First-principles data

compound	symmetry	case	theory	result
CoAl	R-3m	-	rSCAN	net magnetic moment 0.51 μB/atom
HfWO₅	Pmn2₁	-	LDA	volume 13.8 Å³/atom
V₂SeS	Pmmn	-1.6% biaxial strain in the (010) plane	GGA-PBEsol	density of states within about 0.2 eV of the Fermi level 0.833 states/eV per atom; energy relative to the unstrained cell 5.391 meV/atom; mean in-plane stress, positive in tension -3.812 GPa
BiAlSb₂Te₆	R3m	-	r²SCAN+rVV10	calculated band gap 0.00 eV
ZrS2	P-3m1	-1% biaxial strain in the (0001) plane	PBE+D3(BJ)	hole mass (harmonic mean over directions) 0.602 m_e; energy relative to the unstrained cell 2.339 meV/atom; mean in-plane stress, positive in tension -1.668 GPa
Ga₅Al₃Se₈	P3m1	-	PET-OMat-S+D3(BJ) (machine-learned potential)	shear modulus (Hill average) 17.88 GPa; Young's modulus (Hill average) 44.62 GPa; elastic constant C11 91.67 GPa; elastic constant C12 25.59 GPa; elastic constant C13 8.42 GPa; elastic constant C33 34.14 GPa
Sr2LaNbO6	Pmm2	-	GGA-PBEsol	calculated smallest direct gap 2.674 eV
SiGe	I-4m2	-	revPBE	density of states within about 0.2 eV of the Fermi level 0.359 states/eV per atom; mean Fermi velocity 13.26 10⁵ m/s